Calculated properties

HSE06+SOC predicts that Al0.125Ga0.875N/Al0.375Ga0.625N on GaN(0001) (remark: this method failed a lab check: barrier for holes) has a barrier height for holes going from Al0.125Ga0.875N to Al0.375Ga0.625N of 0.130 eV.
r2SCAN+rVV10 gives Bi(0001) in contact with In2O3(110) (bixbyite type) an equilibrium interface separation deq of 2.33 Å.
HSE06+SOC gives the InxAl1−xP (x = 0.625)/ZnSe heterojunction on GaAs(110) a barrier height for holes going from In0.625Al0.375P to ZnSe of 0.377 eV, a calculated band gap of In0.625Al0.375P of 2.078 eV and a calculated band gap of ZnSe of 2.318 eV.
r2SCAN+rVV10 predicts that Fd-3m NdPt2(110) on R3c ZnSnO3(11-20) (remark: this method failed a lab check: work of separation) has an ideal work of separation of 2.79 J m⁻².
r2SCAN+rVV10 with HSE06 band edges predicts that a film of Au(100) (Fm-3m) on NaN3(01-12) (R-3m) (remark: this method failed a lab check: a barrier's change between two metals on one substrate) has an n-type Schottky barrier height of 3.49 eV and a p-type Schottky barrier height of 1.74 eV.
r2SCAN with HSE06 band edges predicts that Au on H-terminated diamond(111) (remark: this method failed its lab check) has an n-type Schottky barrier height of 4.83 eV and a p-type Schottky barrier height of 0.47 eV.
r2SCAN with HSE06 band edges gives the crystalline Au3Ni/amorphous Al2O3 interface, interfacial oxygen 4.5 nm⁻² (remark: a learned potential made the glass; doubtful) a p-type Schottky barrier height of 1.89 eV.
r2SCAN with HSE06 band edges gives ZrRu2 on top of AlN(10-10) (remark: this method failed its lab check) an n-type Schottky barrier height of 2.56 eV and a p-type Schottky barrier height of 3.04 eV.
r2SCAN predicts that AgZn on top of AlGaN2(0001) has a specific interface energy γi of 1.00 J m⁻².
r2SCAN predicts that TiNi2Ga on top of BeTe(110) has a specific interface energy γi of 0.45 J m⁻².
r2SCAN predicts that Nb3Au2 on top of CdZnTe2(001) has a specific interface energy γi of 0.89 J m⁻².
r2SCAN+rVV10 with HSE06 band edges predicts that Pa-3 PdAs2(100) on R-3m CuCrO2(1-102) (remark: this method failed a lab check: a barrier's change between two metals on one substrate) has an n-type Schottky barrier height of 2.09 eV and a p-type Schottky barrier height of 1.17 eV.
r2SCAN gives Be in place of Ga at the interface of Pd(001) on GaN(0001) (1.42×10¹⁴ per cm²) (remark: a lone dopant may differ; an idealized interface; this method failed its lab check on Si and Ge) an electron Schottky barrier height shift, doped minus undoped of -0.05 eV.
r2SCAN with HSE06 band edges predicts that YCu5 on Ge(110) (remark: this method failed its lab check) has an n-type Schottky barrier height of 0.38 eV and a p-type Schottky barrier height of 0.27 eV.
r2SCAN gives YSb on top of c-BN(110) a specific interface energy γi of 2.92 J m⁻².
r2SCAN+rVV10 with HSE06 band edges gives a film of Pd13Te3(111) (Fd-3m) on GeSe(100) (Pnma) (remark: this method failed a lab check: a barrier's change between two metals on one substrate) an n-type Schottky barrier height of 0.82 eV and a p-type Schottky barrier height of 0.52 eV.
r2SCAN+rVV10 gives R-3m ScAlCO(11-20) on R-3m CsICl2(10-11) an ideal work of separation of 1.84 J m⁻², a minimum atom–atom distance between film and substrate of 2.21 Å and an interfacial dipole shift of -1.38 eV.
r2SCAN gives crystalline W3TiN4 on amorphous HfSiO4 with 7 O/nm² between them (remark: a learned potential made the glass; this method failed its lab check) an effective workfunction Φ_eff of 5.823 eV.
r2SCAN+rVV10 predicts that Hf(0001) on CaO(001) (rock salt structure) has an equilibrium interface separation deq of 2.54 Å.
r2SCAN with HSE06 band edges predicts that Ta2Co on top of Ge(110) (remark: this method failed its lab check) has an n-type Schottky barrier height of 0.53 eV and a p-type Schottky barrier height of 0.12 eV.
r2SCAN+rVV10 predicts that P63/mmc GaSe(0001) on P3121 AlPO4(0001) has an ideal work of separation of 0.32 J m⁻², a minimum atom–atom distance between film and substrate of 2.73 Å and an interfacial dipole shift of -0.84 eV.
r2SCAN+rVV10 with HSE06 band edges predicts that a film of Nb6C5(11-1) (C2/m) on SrS(100) (Fm-3m) (remark: this method failed a lab check: a barrier's change between two metals on one substrate) has an n-type Schottky barrier height of 0.15 eV and a p-type Schottky barrier height of 3.27 eV.
r2SCAN+rVV10 gives Pmmn TaNi3(010) on P63/mmc InSe(0001) (remark: this method failed a lab check: work of separation) an ideal work of separation of 1.40 J m⁻².
r2SCAN+rVV10 predicts that Cu2SnTe3(010) (Imm2) on top of ZnS(110) (F-43m) (remark: this method failed a lab check: work of separation) has an ideal work of separation of 0.19 J m⁻².
r2SCAN predicts that Al_Si at the PtSi(001)/Si(001) interface (0.84×10¹⁴/cm²) (remark: an idealized interface; this method failed its lab check) has an E_seg (from bulk Si) of -2.02 eV, a segregation energy from bulk PtSi of 0.13 eV and a partitioning energy (bulk PtSi minus bulk Si) of -2.14 eV.
r2SCAN+rVV10 gives Hf5Ge3(10-10) (P63/mcm) on top of Co2FeAl(110) (Fm-3m) an ideal work of separation of 3.99 J m⁻², a minimum atom–atom distance between film and substrate of 2.46 Å and a contact potential of -1.14 eV.
r2SCAN+rVV10 with HSE06 band edges gives a Cu2CdSnTe4(103) (I-42m)/Li2PdO2(001) (Immm) heterostructure a barrier height for holes going from Cu2CdSnTe4 to Li2PdO2 of 1.26 eV and a barrier height for electrons going from Li2PdO2 to Cu2CdSnTe4 of -1.47 eV.
r2SCAN+rVV10 predicts that TiN(001) in contact with rutile-type ZnF2(110) has an equilibrium interface separation deq of 2.07 Å.
r2SCAN+rVV10 gives BaSrTi2O6(110) (I4mm) [perovskite (100)] on top of Ba2NF(10-14) (R-3m) an ideal work of separation of 3.10 J m⁻², a minimum atom–atom distance between film and substrate of 1.82 Å and an interfacial dipole shift of 2.56 eV.
r2SCAN+rVV10 predicts that Gd2BiO2(001) (I4/mmm) on top of SnSe(010) (Cmcm) (remark: this method failed a lab check: work of separation) has an ideal work of separation of 1.61 J m⁻².
HSE06+SOC predicts that the InxGa1−xP (x = 0.75)/HgxZn1−xS (x = 0.3125) heterojunction on Ge(110) (remark: this method failed a lab check: barrier for electrons) has a barrier height for electrons going from In0.75Ga0.25P to Hg0.3125Zn0.6875S of -0.481 eV.
r2SCAN gives Cr3Si on Si(111), with segregated As a specific interface energy γi of 1.43 J m⁻².